| crystal | symmetry | theory | DOS near E_F (about ±0.4 eV) [states/eV per atom] |
|---|---|---|---|
| Ba2CdIn | Immm | BEEF-vdW | 0.748 |